tetragonal MgHg₄S₅ [I4̄m2]
functional: PET-MAD-S 1.6 (machine-learned potential)
C44: 20.76 GPa
VRH Poisson's ratio: 0.386
longitudinal sound velocity v_l (polycrystalline): 3.363 km s⁻¹
polycrystalline transverse sound velocity: 1.449 km s⁻¹
elastic Debye temperature θ_D: 165.8 K

trigonal CrZrAs₂ [P3̄m1]
functional: GGA-PBEsol
bulk modulus B_0: 121 GPa

monoclinic AlB₂AsPSb [Cm]
functional: PET-OMat-S (machine-learned potential)
formation energy per atom: 0.07 eV/atom

monoclinic In₂GaAs₂Bi [Cm]
functional: r²SCAN
ρ: 6.194 g/cm^3
mean nearest-neighbour (NN) spacing: 2.584 Å
lattice parameter along the a axis: 14.48 Å
cell parameter along the b axis: 4.343 Å
cell length c: 6.191 Å
lattice angle β of the conventional cell: 115.0 deg